Computed values

## InGaZnO4 with an amorphous structure, O atom (bonded to 2 Ga and 1 Zn; 2.67 Å from the defect) at an O vacancy (charge +2; the missing O was bonded to 1 Ga and 2 Zn; nearest metals Zn at 2.3 Å, Zn at 3.0 Å, Ga at 3.4 Å, Zn at 3.5 Å and Ga at 3.6 Å)
r2SCAN results
remark: not checked against measurements; a learned potential made the glass; includes a lasting rearrangement of the glass; without the cell's charged background, about 0.2 eV higher per unit of positive charge; with the core hole its sign may differ
ΔE_B(O 1s, initial state) with respect to the pristine-film O average: 0.38 eV
O 1s BE shift (initial state only, same atom, defective minus pristine): 0.01 eV